Calculations on AlCTa2 MAX phase (r2SCAN structure) with LAK yield an average Fermi velocity of 7.37 ×10⁵ m/s.
Calculations on a C atom (in C2H5Ga; bonded to 2 H, C and Ga) of reacted GaEt3 (split into C2H5Ga (on Ru) and 2 × C2H5 (on Ru)) on bare Ru(0001) (coverage 0.99 per nm²) with PBEsol ΔSCF on r2SCAN+rVV10 geometries (remark: not checked against measurements; other products may be lower) yield a core-level C 1s binding-energy shift (relative to C bonded to 2 H, C and Ga in gaseous GaEt3, after adding the adsorbate-free surface's work function) of -0.55 eV.